{"formula": "reaction TiCpCl2* → TiCpCl* + Cl* on Si-terminated C54-TiSi2(111)", "xc": "r2SCAN+rVV10//rev-vdW-DF2", "remark": "the same calculation in rev-vdW-DF2 missed its lab check", "forward activation barrier from the adsorbed reactant [eV]": 0.28}
{"formula": "SiH2I2* ⟶ SiHI2* + H* at the Si-terminated (011) facet of IrSi (lattice constants b < a < c)", "xc": "optB88-vdW//rev-vdW-DF2", "remark": "the same calculation in rev-vdW-DF2 missed its lab check; it probably has a faster way to split", "forward activation barrier from the adsorbed reactant [eV]": 0.07, "ETS relative to the gas-phase reactant [eV]": -0.72}
{"formula": "the reaction SiCl3F* → SiCl2F* + Cl* on Si-terminated CoSi2(111)", "xc": "RPBE//rev-vdW-DF2", "remark": "the reactant is unbound in this method, so this means little", "forward activation barrier from the adsorbed reactant [eV]": 1.34}
{"formula": "ligand detachment step [Al(N(CH3)2)(Me-amd)]_ad → [Al(N(CH3)2)]_ad + [Me-amd]_ad on the Al/Co-terminated CoAl(110) slab", "case": "Me-amd: N,N'-dimethylacetamidinate", "xc": "RPBE//rev-vdW-DF2", "forward activation barrier from the adsorbed reactant [eV]": 0.89}
{"formula": "dissociation of adsorbed CH2N into HCN* and H* on Al-terminated Al3Ta(110)", "xc": "RPBE//rev-vdW-DF2", "forward activation barrier from the adsorbed reactant [eV]": 1.58}
{"formula": "CH2C(CH)CH2(a) → CH2CCH2(a) + CH(a), IrAl(110), Al/Ir termination", "xc": "optB88-vdW//rev-vdW-DF2", "remark": "the same calculation in rev-vdW-DF2 missed its lab check", "forward activation barrier from the adsorbed reactant [eV]": 0.69}
{"formula": "the reaction CH2CCH* → CH2* + CHC* on Si-terminated NiSi2(111)", "xc": "RPBE//rev-vdW-DF2", "forward activation barrier from the adsorbed reactant [eV]": 2.15}
{"formula": "cyclo[C(C(CH2)2)CH(O)CHC(CH2)CHCH]* → cyclo[C(C(CH2)2)CH(O)CHC(CH)CHCH]* + H* on Ru(0001)", "xc": "r2SCAN+rVV10//rev-vdW-DF2", "remark": "the same calculation in rev-vdW-DF2 missed its lab check", "forward activation barrier from the adsorbed reactant [eV]": 1.00}
{"formula": "reaction SiCl2SiCl3* → SiCl3* + SiCl2* on Si-terminated tetragonal MoSi2(112) precovered with 3.2 CH per nm²", "case": "in-plane cell area 1.24 nm²", "xc": "r2SCAN+rVV10//rev-vdW-DF2", "remark": "the same calculation in rev-vdW-DF2 missed its lab check on clean surfaces' barriers; the barrier may be too high, as the path starts above the reactants' lowest state; the surface itself rearranges", "forward activation barrier from the adsorbed reactant [eV]": 0.89}
{"formula": "the reaction CH3CH2CH2CH2* → CH3CH2CH2CH* + H* on N/Ti-terminated TiN(100)", "xc": "optB88-vdW//rev-vdW-DF2", "remark": "the same calculation in rev-vdW-DF2 missed its lab check", "forward activation barrier from the adsorbed reactant [eV]": 2.05}
{"formula": "surface reaction RhCl(CO)* → Rh(CO)* + Cl* on the Si-terminated MnP-type RhSi(011) surface (axes b < a < c)", "xc": "rev-vdW-DF2", "remark": "this method missed its lab check", "forward activation barrier from the adsorbed reactant [eV]": 0.35}
{"formula": "the reaction Al(Me-amd)Cl2* → AlCl2* + Me-amd* on Al/Rh-terminated RhAl(110)", "case": "Me-amd: N,N'-dimethylacetamidinate", "xc": "r2SCAN+rVV10//rev-vdW-DF2", "remark": "the same calculation in rev-vdW-DF2 missed its lab check; the top lies below the separated reactants or products", "forward activation barrier from the adsorbed reactant [eV]": 0.24, "ETS relative to the gas-phase reactant [eV]": -1.83}
{"formula": "bond-breaking step that turns adsorbed CH3C(C)CH2 into adsorbed CH3C(C)CH plus hydrogen adatom on Al/Ni-terminated NiAl(110)", "xc": "optB88-vdW//rev-vdW-DF2", "remark": "the same calculation in rev-vdW-DF2 missed its lab check", "forward activation barrier from the adsorbed reactant [eV]": 1.07}
{"formula": "the reaction Rh(hfac)(CO)2* → Rh(CF3C(O)CC(CF3)O)(CO)2* + H* on Rh(111)", "case": "hfac: hexafluoroacetylacetonate", "xc": "r2SCAN+rVV10//rev-vdW-DF2", "remark": "the same calculation in rev-vdW-DF2 missed its lab check; the slab's lower magnetic state isn't used", "forward activation barrier from the adsorbed reactant [eV]": 1.48, "ETS relative to the gas-phase reactant [eV]": -2.78}
{"formula": "reaction (EtCp)* → cyclo[C(CHCH3)CHCHCHCH]* + H* on Ni/Si-terminated NiSi(111)", "xc": "optB88-vdW//rev-vdW-DF2", "remark": "the same calculation in rev-vdW-DF2 missed its lab check; the barrier may be too low, as DFT didn't follow the whole path", "forward activation barrier from the adsorbed reactant [eV]": 1.36}
{"formula": "the reaction BHOH* → BH* + OH* on Mo(321)", "xc": "r2SCAN+rVV10//rev-vdW-DF2", "remark": "the same calculation in rev-vdW-DF2 missed its lab check", "forward activation barrier from the adsorbed reactant [eV]": 0.43}
{"formula": "elementary step Al(CH3)* + * → Al* + CH3* on Al3Sc(111) (Al/Sc termination)", "xc": "rev-vdW-DF2", "remark": "this method missed its lab check; a stray imaginary mode, so a lower structure may lie near", "forward activation barrier from the adsorbed reactant [eV]": 1.21}
{"formula": "the reaction SiBr2Cl2* → SiBr2Cl* + Cl* on Si-terminated NbSi2(10-12)", "xc": "r2SCAN+rVV10//rev-vdW-DF2", "remark": "the same calculation in rev-vdW-DF2 missed its lab check; a lower path, on which other bonds change too, may exist", "forward activation barrier from the adsorbed reactant [eV]": 0.46, "ETS relative to the gas-phase reactant [eV]": -0.01}
{"formula": "dissociation of adsorbed CHNH into CNH* and H* on Al-terminated Al3Ti(110)", "xc": "optB88-vdW//rev-vdW-DF2", "remark": "the same calculation in rev-vdW-DF2 missed its lab check", "forward activation barrier from the adsorbed reactant [eV]": 1.06}
{"formula": "Mo(NH2)F2* → Mo(NH2)F* + F* on the Mo/N-terminated β-Mo2N(001) surface", "xc": "r2SCAN+rVV10//rev-vdW-DF2", "remark": "the same calculation in rev-vdW-DF2 missed its lab check", "forward activation barrier from the adsorbed reactant [eV]": 0.56}
{"formula": "reaction TaF* → Ta* + F* on N-terminated ε-TaN(10-11)", "xc": "optB88-vdW//rev-vdW-DF2", "remark": "the same calculation in rev-vdW-DF2 missed its lab check", "forward activation barrier from the adsorbed reactant [eV]": 1.30}
{"formula": "the reaction OCHNCHO* → OCHNCO* + H* on Cu(111)", "xc": "RPBE//rev-vdW-DF2", "forward activation barrier from the adsorbed reactant [eV]": 1.54}
{"formula": "surface reaction SiI3CH3* → CH3* + SiI3* on the Si termination of TiSi(210) indexed with b < c < a", "xc": "optB88-vdW//rev-vdW-DF2", "remark": "the same calculation in rev-vdW-DF2 missed its lab check; an adsorbate has partly split; only an estimate, as no saddle converged; further bonds break past the saddle", "forward activation barrier from the adsorbed reactant [eV]": 1.24}
{"formula": "the reaction SiH2F2* → SiHF2* + H* on Ni-terminated δ-Ni2Si(100) (axes b < a < c)", "xc": "r2SCAN+rVV10//rev-vdW-DF2", "remark": "the same calculation in rev-vdW-DF2 missed its lab check; it probably has a faster way to split", "forward activation barrier from the adsorbed reactant [eV]": 0.16, "ETS relative to the gas-phase reactant [eV]": -1.97}
{"formula": "cleavage of CHNH2* into NH2* and CH* on γ-TiAl(110) terminated by Al", "xc": "RPBE//rev-vdW-DF2", "forward activation barrier from the adsorbed reactant [eV]": 0.47}
{"formula": "elementary step Al(CH3)3Br* + * → Al(CH3)2Br* + CH3* on W(110)", "xc": "RPBE//rev-vdW-DF2", "remark": "a bond is so stretched that an adsorbate may be little more than its pieces; a reactant or product has no intact minimum", "forward activation barrier from the adsorbed reactant [eV]": 0.03}
{"formula": "reaction Pt(MeCp)* → Pt* + (MeCp)* on Pt(111)", "xc": "RPBE//rev-vdW-DF2", "forward activation barrier from the adsorbed reactant [eV]": 1.51}
{"formula": "the reaction SiH3SiH2* → SiH3* + SiH2* on Si-terminated Mo3Si(110)", "xc": "optB88-vdW//rev-vdW-DF2", "remark": "the same calculation in rev-vdW-DF2 missed its lab check; an adsorbate has partly split", "forward activation barrier from the adsorbed reactant [eV]": 0.39}
{"formula": "bond-breaking step that turns adsorbed C2H2 into adsorbed CHC plus hydrogen adatom on Co/Si-terminated CoSi(100)", "xc": "r2SCAN+rVV10//rev-vdW-DF2", "remark": "the same calculation in rev-vdW-DF2 missed its lab check; the slab's lower magnetic state isn't used", "forward activation barrier from the adsorbed reactant [eV]": 0.74, "ETS relative to the gas-phase reactant [eV]": -1.52}
{"formula": "reaction CH2CHC* → CHCHC* + H* on Si-terminated ZrSi2(021) (axes c < a < b)", "xc": "rev-vdW-DF2", "remark": "this method missed its lab check", "forward activation barrier from the adsorbed reactant [eV]": 0.93}
{"formula": "dissociation of adsorbed BH2 into adsorbed BH and H on Ir(111)", "xc": "RPBE//rev-vdW-DF2", "forward activation barrier from the adsorbed reactant [eV]": 0.00}
{"formula": "reaction HfCp(NH)* → HfCpN* + H* on Hf/N-terminated HfN(100)", "xc": "r2SCAN+rVV10//rev-vdW-DF2", "remark": "the same calculation in rev-vdW-DF2 missed its lab check; the program warned about an electronic state; the barrier may be too low, as DFT didn't follow the whole path", "forward activation barrier from the adsorbed reactant [eV]": 1.03}